First-principles data

At the DFT-PBEsol level, Co4Pt3Ni (space group Immm) shows a volume of 12.3 Å³ per atom. At the DFT-r2SCAN level, Cd4ZnSeTe4 (space group R3m) shows a volume of 32.6 Å³ per atom. At the DFT-PBEsol level, Ba2Ir2S3O (space group Pm) shows a volume of 22.5 Å³ per atom. At the r²SCAN+D3(BJ) level, TiBr2Cl (space group Ama2) shows a volume of 26.8 Å³ per atom. According to DFT-HSE06, KTiPSe5 (space group C2/m) has a volume of 29.9 Å³ per atom. At the DFT (LDA) level, BiSbV2O8 (space group I-4) shows a volume of 11.9 Å³ per atom. According to DFT-PBEsol, V10Mn intermetallic (space group C2/m) has a volume of 12.6 Å³ per atom. According to DFT-PBEsol, MgFeIr2 intermetallic (space group Fm-3m) has a volume of 13.7 Å³ per atom.